Computed values

Calculations on O interstitial near the amorphous Al2O3/amorphous InGa3Zn2O8 interface (1.2 Å into the amorphous Al2O3 from interface 2, bonded to 1 Ga + 1 O + 1 Zn at charge +2, bonded to 2 Al + 1 Zn at charge -2) with DFT-HSE06 (remark: one site in one model; the glass itself may hold the carrier; not converged with the cell's size; its depth differs with its charge; this method missed its lab check; includes rebonding) yield an energy of the vertical +1 → 0 charge transition level measured from the valence band edge of amorphous InGa3Zn2O8 of 3.20 eV, a structural relaxation energy after vertical charging, q = +1 to q = 0 of 2.68 eV and a configuration-coordinate difference ΔQ between the +1 and 0 charge states of 21.9 amu^½ Å.